AsGa₆P₂Sb₃ (space group P3m1), under uniaxial strain of +1.2% in the [0001] direction by r2SCAN → energy relative to the unstrained cell 1.378 meV/atom, uniaxial stress, positive in tension 1.462 GPa
ordered Ge₀.₅Si₀.₅O₂ (space group I4₁md), under uniaxial strain of +2% in the [110] direction, other dimensions fixed by HSE06 → calculated smallest direct gap 5.061 eV
As₂Ga₄InN₂Sb (space group Cm) by r2SCAN → density of states within about 0.4 eV of the Fermi level 0.089 states/eV per atom, energy of mixing from InGa4As4Sb and InGa4N4Sb in the Cm structure 72.67 meV/atom
Hf2Rh2AsP (space group P-4m2) by LDA (remark: doubtful: it includes the strain energy of another functional's geometry) → formation energy -1.02 eV per atom
Cd₃Hg₂Te₇Zn₂ (space group R3m) by PBEsol → elastic constant C44 13.76 GPa, Poisson's ratio (Hill average) 0.338, longitudinal speed of sound in a polycrystal 3.154 km/s, transverse speed of sound in a polycrystal 1.559 km/s, elastic Debye temperature 163.4 K
TiNbTaC3 (space group Imm2) by SevenNet-l3i5 (machine-learned potential) → volume 11.0 Å³ per atom
Cu₃Sr (space group R3̄m) by r2SCAN → lattice constant a 4.172 Å, lattice constant c 15.73 Å, density 5.846 g/cm³, mean distance to the nearest neighbour 2.572 Å
Ag₃Al₂Zn₃ (space group P6̄2m) by LDA → calculated band gap 0.00 eV
MgCdS2 (space group R3m) by AM05 → calculated smallest direct gap 2.017 eV
Hf2Mn3Ga (space group R-3m) by PBEsol → volume 14.1 Å³ per atom
B₂Co₂Lu (space group Fddd) by PBEsol → formation energy -0.56 eV per atom
TaRuAl (space group Cmcm) by PBEsol → lowest optical phonon at the zone centre (negative if imaginary) 106.6 cm⁻¹, electron-phonon coupling constant λ 0.592, electrons' mean free path at 300 K 5.201 nm
Hf3Zn (space group Pm-3m) by WC (remark: without LO-TO splitting) → highest zone-center phonon frequency 160 cm⁻¹
Pb₆S₂SeTe₃ (space group Amm2) by TPSS → calculated band gap 0.47 eV
ordered Cd₀.₅Hg₀.₅S (space group P4̄m2), at a pressure of 2 GPa by HSE06 → change in volume -3.084 %
Zn4SeS2Te (space group Cm), +3.6% uniaxial strain along [100], other dimensions held by PBEsol → energy relative to the unstrained cell 9.514 meV/atom, uniaxial stress, positive in tension 3.747 GPa
CCo₂Si₂Y₂ (space group C2/m), at a pressure of 1.5 GPa by PET-OMat-S (machine-learned potential) → lowest optical phonon at the zone centre (negative if imaginary) 143.1 cm⁻¹
CSn (space group P4₂/mnm) by r2SCAN → volume 16.9 Å³ per atom
ordered In₀.₅Ga₀.₅As₀.₇₅Sb₀.₂₅ (space group P3m1), under uniaxial strain of -0.8% in the [11̄00] direction by r2SCAN+D3(BJ)+SOC → volume 26.6 Å³ per atom
In4GaBAs6 (space group C222) by PET-OMat-S (machine-learned potential) → formation energy -0.09 eV per atom
GeSi₄Sn (space group P3m1), under uniaxial strain of +0.8% in the [0001] direction by PBEsol (remark: without LO-TO splitting) → highest zone-center phonon frequency 474 cm⁻¹
AgCsMgTe₂ (space group I4̄m2) by PET-OMat-S (machine-learned potential) → volume 34.7 Å³ per atom
27R-CSi, +1.6% biaxial (0001) strain at constant perpendicular cell length by HSE06 → calculated smallest direct gap 4.162 eV [expt.: unstrained CSi (cubic, F-43m): smallest direct gap = 6.0 eV (300 K)]
alpha-IrV, under uniaxial strain of +2.4% in the [010] direction by PBEsol (remark: without LO-TO splitting) → highest zone-center phonon frequency 336 cm⁻¹